Computed values

With r²SCAN, we obtain for moissanite-6H (carborundum) a VBM shift per unit temperature at 300 K excluding lattice expansion of 0.11 meV/K, a ZPR_v at fixed lattice constants of 113 meV and a VB edge energy shift ΔEv at 300 K excluding lattice expansion of 129 meV.
With r2SCAN+rVV10 and r2SCAN, we obtain for Sr6Te3Se2S (space group C2/m, No. 12) a vibrational frequency with the highest IR intensity of 137 cm-1, an IIR of the strongest band of 431 km/mol, a total intensity of the IR-active modes of 2498 km/mol and a max. polar LO freq. of 218 cm-1.
With r2SCAN+U, we obtain for Sr2Ni(BO3)2 (space group C2/m) (at 300 K) an upper cut-off frequency enclosing 50% of the integrated spectral thermal conductivity κ(ω) of 70 cm-1 and an upper cut-off frequency enclosing 90% of the integrated spectral thermal conductivity κ(ω) of 221 cm-1.
Calculations on CaAl2O4 (space group P21/m) with HSE06 yield an electronic dielectric constant of 3.01, a refractive index n of 1.73, a double refraction of 0.015, a reflectance in the transparent region below the gap of 0.072 and an electronic polarizability αe of 6.92 Å³ per formula unit. Experiment gives CaAl2O4 (P21/c) a refractive index of 1.643 (at 589 nm, single value) and a size of the birefringence of 0.02 (single crystal, at 589 nm).